Calculated properties

compound, space group, case, method, remark, result, experiment
CaTiSiO5, C2/c, -, "r2SCAN (on a learned potential's structures, which DFT didn't relax again where its forces were small, with any size correction from that potential's own relaxations)", here with no correction for the supercell's size, "Em (Cu_i, lowest-barrier path) 0.929 eV", -
Y5Mo2O12, No. 12, -, r2SCAN meta-GGA, -, G-modulus 78 GPa; Young's modulus (Y) 203 GPa, -
Ca2In, No. 62, -, DFT (PBEsol), -, bulk modulus 30 GPa, -
Y2(CN2)3, No. 12, Co in an interstitial position, r2SCAN meta-GGA, -, relaxation volume of one Co interstitial 6.3 Å³; change in total magnetization of the cell upon insertion of one Co atom 1 μB, -
CaInBr3, Cmcm, -, G0W0 from r2SCAN (with r2SCAN's spin-orbit coupling added), -, smallest direct bandgap in single-shot GW (G₀W₀) with spin–orbit effects 5.19 eV; smallest vertical gap minus band gap by single-shot GW including spin-orbit effects 0.28 eV, -
LaCuOS, P4/nmm, -, r2SCAN meta-GGA, -, bulk modulus 91 GPa, -
Ba2Bi2O5, No. 14, F in an interstitial position, "the study of a defect (r2SCAN, against HSE06's band edges)", -, "defect formation energy E_f (EF at midgap, most favorable chemical potentials) 1.13 eV; ΔEf of the interstitial (EF at mid-gap, μ of the pure element) -2.70 eV", -
GdPd2Si2, No. 139, -, r2SCAN meta-GGA, -, maximum on-site magnetic moment 7.11 μB; magnetisation μ0M 0.00 T; absolute value of the spin polarization at EF 0.00 %; energy by which FM order is favored over the best competing order -12 meV per magnetic atom, -
wurtzite-derived MgGeN2, -, -, r2SCAN meta-GGA, -, electron DOS mass 0.26 m0; DOS effective mass md* for holes 1.65 m0; minimum energy separation to the next conduction band for states near the CBM 2.28 eV; electron effective mass in the lightest direction 0.26 m0; maximum directional electron effective mass 0.28 m0; abs(Ec↑ − Ec↓) 0.00 eV, -
PrIn2Sn, No. 123, -, r2SCAN meta-GGA, -, bulk modulus 58 GPa, -
3R-NbSe2, -, -, r2SCAN+rVV10, -, ΔEf -1.01 eV atom⁻¹, -
GdCu5In, No. 62, -, r2SCAN meta-GGA, the magnetic order is undecided, maximum on-site magnetic moment 7.07 μB; magnetisation μ0M 0.80 T; absolute value of the spin polarization at EF 5 %; energy by which FM order is favored over the best competing order -1 meV per magnetic atom, -
ZnHfO3, R-3, (0001) surface, RPBE, -, RPBE-calculated hydrogen adsorption energy ΔE_H* 1.14 eV, -
double perovskite Ba2MgWO6, -, -, "an optimally tuned hybrid (PBE-based, with a spin-orbit correction)", -, calculated optimally tuned hybrid-functional separation between the lowest direct gap and the fundamental gap 0.06 eV, -
freieslebenite AgPbSbS3, -, -, r2SCAN meta-GGA, -, G-modulus 13 GPa; Young's modulus (Y) 33 GPa, -
Ag2MgGeS4, No. 82, -, r2SCAN meta-GGA, -, net spin moment 0.00 μB/atom, -
Ho2CF2, No. 164, -, r2SCAN+rVV10, no self-trapped carrier was found, stabilisation energy of the self-trapped hole relative to the delocalised hole 0.00 eV, -
PdIn15Se16S8, No. 1, -, r2SCAN+rVV10, -, V/N 32.1 Å³ per atom, -
Zr6Cr7, No. 12, -, r2SCAN meta-GGA, -, ΔEf 0.13 eV atom⁻¹, -
orthorhombic Ti3Sn, -, -, r2SCAN meta-GGA, -, calculated bandgap energy 0.00 eV, -
Ho3TlC, No. 221, -, r2SCAN+rVV10, -, ΔEf -0.67 eV atom⁻¹, -
Zn4V2O9, No. 4, N-on-O substitution, "r2SCAN, against HSE06's band edges", -, classical capture barrier 0.35 eV; acceptor-related emission peak energy 1.20 eV, -
Mg4TiN4, Cmcm, (100) surface, "G0W0 from r2SCAN, with the vacuum from r2SCAN", -, quasiparticle ionisation energy (IE) from G_0W_0 5.40 eV; G0W0 electron affinity 1.93 eV, -
CrVO4-type InPO4, -, -, G0W0 from r2SCAN, -, one-shot GW band gap 5.72 eV, band gap = 3.8 eV
MnFeAl4, No. 65, (100) slab, r2SCAN meta-GGA, -, WF 4.33 eV, -
Fe2Co2Ge, R-3m, -, r2SCAN meta-GGA, -, V/N 11.6 Å³ per atom, -
Ti5Ga3, No. 140, -, r2SCAN meta-GGA, -, bulk modulus 124 GPa, -
MoGe2, No. 180, (10-10) slab, r2SCAN meta-GGA, -, surface energy per unit area 1.45 J/m^2, -
FeSiB, No. 12, (11-1) slab, r2SCAN meta-GGA, -, WF 4.94 eV, -
Li3GdP2, No. 164, (01-11) slab, r2SCAN meta-GGA, -, surface energy per unit area 0.73 J/m^2, -
Ac2SnTe, No. 141, (100) slab, r2SCAN meta-GGA, -, WF 3.31 eV, -
V2Al3, P4/m, -, r2SCAN meta-GGA, -, crystal density 4.26 g/cm³; energy of cohesion 4.29 eV atom⁻¹; electronic density of states at the Fermi level N(EF) 0.65 per eV per atom, -